With DFT (LDA), we obtain for Pt4Ag2Se3S3 [P3m1] (remark: doubtful: it includes the strain energy of another functional's geometry) a ΔH_mix relative to Pt₂AgSe₃ (P3̄m1) and Pt₂AgS₃ (P3̄m1) of 7.041 meV/atom.

With TPSS, we obtain for Pt4Ag2SeS5 [Cm] (remark: doubtful: it includes the strain energy of another functional's geometry) a ΔH_mix relative to Pt₂AgSe₃ (P3̄m1) and Pt₂AgS₃ (P3̄m1) of 3.008 meV/atom.